Computed values

compound, system, theory, remark, energy cost of removing a neutral bromine atom with all atomic positions fixed [eV]
"Br-modified (100) Si (2×1 reconstruction, starting termination of one H per dimer atom, 5.1 Br-for-H substitutions per nm²)", "recoil ejection of Br from the surface, kick along the outward normal to the Br atom, which has 1 Br-Si bond to the surface and is outermost, 1.18 nm² cell at 0 K", PBEsol on r²SCAN geometries, the same calculation in r2SCAN missed its lab check on differences between elements' cohesive energies, 3.79